Computed values

At the r²SCAN+rVV10 level, SrBiCuTe3 (P21/m) shows a bulk modulus of 38 GPa.
At the r²SCAN level, hexagonal Ga3Pd2RhMg3 (P-62m, No. 189) shows a bulk modulus of 102 GPa.
At the r²SCAN level, tetragonal Mg4GeSi (P4/mmm, No. 123) shows a bulk modulus of 57 GPa.
At the r²SCAN level, orthorhombic RhZr5 (Cmmm, No. 65) shows a bulk modulus of 104 GPa.
According to r²SCAN, tetragonal Ru5NbSi4 (P4/mmm, No. 123) has a bulk modulus of 270 GPa.
At the r²SCAN level, tetragonal V2BaAs2 (I4/mmm, No. 139) shows a bulk modulus of 62 GPa.
According to r²SCAN, monoclinic Ti4ScSe8 (C2, No. 5) has a bulk modulus of 54 GPa.
According to r²SCAN, MnIrPtAl (I-4m2) has a bulk modulus of 216 GPa.
At the r²SCAN level, orthorhombic AlMn3B4 (Pmmm, No. 47) shows a bulk modulus of 152 GPa.
At the r²SCAN+rVV10 level, Ba6RhO2 (C2/m) shows a bulk modulus of 11 GPa.
At the r²SCAN+rVV10 level, cubic Sr4SiAs4 (P-43n, No. 218) shows a bulk modulus of 49 GPa.
According to r²SCAN, orthorhombic W4V3Ti (Pmmm, No. 47) has a bulk modulus of 241 GPa.
At the r²SCAN level, Ti6Si2B (P-62m) shows a bulk modulus of 158 GPa.
According to r²SCAN, orthorhombic Lu3BC3 (Cmcm, No. 63) has a bulk modulus of 131 GPa.
At the r²SCAN+rVV10 level, La4AsTe3 (R-3m) shows a bulk modulus of 62 GPa.
According to r²SCAN, ThMn12 (I-4m2) has a bulk modulus of 68 GPa.
At the r²SCAN+U level, monoclinic manganese(III) metaphosphate (MnP3O9) (Cc, No. 9) shows a bulk modulus of 49 GPa.
At the r²SCAN level, tetragonal Ga2Sc3Ge3 (I4cm, No. 108) shows a bulk modulus of 86 GPa.
At the r²SCAN level, PdCu4Al2 (I4/mmm) shows a bulk modulus of 158 GPa.
According to r²SCAN+U, monoclinic Fe2O9S2 (C2/m, No. 12) has a bulk modulus of 57 GPa.
At the r²SCAN level, rhombohedral GaAcF6 (R-3m, No. 166) shows a bulk modulus of 111 GPa.
At the r²SCAN level, monoclinic Ru2Ba2Si2C (C2/m, No. 12) shows a bulk modulus of 64 GPa.
At the r²SCAN level, tetragonal Zn3NiTi4 (P4/mmm, No. 123) shows a bulk modulus of 125 GPa.
At the r²SCAN level, orthorhombic MoZr3 (Imm2, No. 44) shows a bulk modulus of 112 GPa.